Task: estimate the r²SCAN+rVV10 result for an orthorhombic (Pca2_1) Hf0.5Zr0.5O2(001) ferroelectric capacitor with O-terminated IrO2(100) electrodes at zero bias (8 cation planes thick, ordered alloy, rutile IrO2 strained to fit the film, abrupt single-domain model, polarization counted from cubic fluorite, with 1 O removed for each outermost cation at its top interface, polarized away from the top interface, at the interface that the polarization points toward) (remark: not checked against measurements; an electrode reconstructed; the film reconstructed here).
Answer: density of atomic contacts across the interface between film-side Zr and electrode-side O 6.3 per nm², closest Zr(film)···O(electrode) contact 2.02 Å, ⟨d⟩ of Zr(film)–O(electrode) contacts 2.18 Å, density of atomic contacts across the interface between film-side Hf and electrode-side Ir 6.3 per nm², closest Hf(film)···Ir(electrode) contact 2.67 Å and ⟨d⟩ of Hf(film)–Ir(electrode) contacts 3.23 Å

Q: What does r²SCAN+rVV10 give for an orthorhombic (Pca2_1) Hf0.5Zr0.5O2(001) ferroelectric capacitor with O-terminated RuO2(100) electrodes at zero bias (8 cation planes thick, ordered alloy, rutile RuO2 strained to fit the film, abrupt single-domain model, polarization counted from cubic fluorite, with 1/2 H added for each outermost cation at its top interface, polarized toward the top interface, at the interface that the polarization points toward) (remark: not checked against measurements; an electrode reconstructed; the film reconstructed here)?
A: The density of atomic contacts across the interface between film-side Zr and electrode-side O is 7.6 per nm², the closest Zr(film)···O(electrode) contact is 2.03 Å, the ⟨d⟩ of Zr(film)–O(electrode) contacts is 2.25 Å, the density of atomic contacts across the interface between film-side Hf and electrode-side O is 6.3 per nm², the closest Hf(film)···O(electrode) contact is 2.06 Å and the ⟨d⟩ of Hf(film)–O(electrode) contacts is 2.13 Å.